Within r2SCAN on r2SCAN+rVV10 geometries, a surface Al atom (bonded to F and 3 N; 1.8 Å below the surface's top heavy atom; one of 6 alike) of F-covered AlN(0001) (3 F per 4 topmost Al) (remark: the slab has an unscreened polarization field) is found to have a ground-state q_Bader(Al) of 2.44 e and an Al Bader charge (core-hole state, incl. hole charge) of 2.74 e.